Computed values

With rev-vdW-DF2, we obtain for SiH<sub>3</sub>Cl on the Ni/Si-terminated (111) surface of NiSi a longest Si-H bond length within the adsorbate of 1.50 Å and a Si-Cl bond length within the adsorbate of 2.07 Å. With rev-vdW-DF2, we obtain for Si<sub>2</sub>H<sub>6</sub>/C54-TiSi<sub>2</sub>(111) (Si termination, Cl precoverage 10.3 nm⁻²) (1.36 nm² surface supercell) (remark: the surface itself rearranges; the layer rearranges into a lower form than its reference; an adsorbed state may be short-lived; it may split as it lands; the layer has a lower arrangement that the search missed; may include a further rebuilding of the surface) a longest Si-H bond length within the adsorbate of 1.50 Å and a Si-Si bond length within the adsorbate of 2.35 Å. With rev-vdW-DF2, we obtain for Si2H6 adsorbed on Rh(111) precovered with 1.9 acac per nm² (1.57 nm² cell, acac: acetylacetonate) (remark: an adsorbed state may be short-lived; only a state on top of the layer, and a chemisorbed one may have been missed; it may split as it lands) a longest Si-H bond length within the adsorbate of 1.50 Å and a Si-Si bond length within the adsorbate of 2.35 Å. Calculations on SiH2OH adsorbed on Si-terminated hexagonal MoSi2(10-11) with rev-vdW-DF2 (remark: the surface itself rearranges; some starts fell apart, so it may be short-lived) yield a longest Si-H bond length within the adsorbate of 1.67 Å. With rev-vdW-DF2, we obtain for Si2H6 adsorbed on Mo(110) precovered with 6.2 Br per nm² (1.12 nm² cell) (remark: an adsorbed state may be short-lived; only a state on top of the layer, and a chemisorbed one may have been missed; it may split as it lands) a longest Si-H bond length within the adsorbate of 1.50 Å and a Si-Si bond length within the adsorbate of 2.34 Å.